DFT results

* double perovskite Sr2CrOsO6 (10-14) (space group R-3): r²SCAN+U surface energy γ 1.59 J m-2
* TaCoRu2 (space group P4/mmm): r2SCAN calculated density 12.90 g/cm^3, formation energy ΔEcp relative to the most competing phases 131 meV atom⁻¹, atomization energy per atom 6.46 eV/atom, density of states at the Fermi energy 0.83 per eV per atom